DFT results

VW2Se6 (Cm) was studied in PBEsol+DMFT, where its largest lasting moment of a d shell in the paramagnet equals 0.436 μB, its largest instantaneous moment of a d shell equals 1.860 μB and its mass enhancement of the quasiparticles equals 1.292.

Within r²SCAN, ordered Hf0.5Zr0.5NbN2 (P3m1) is found to have a lattice constant a of 3.063 Å and a lattice constant c of 11.04 Å.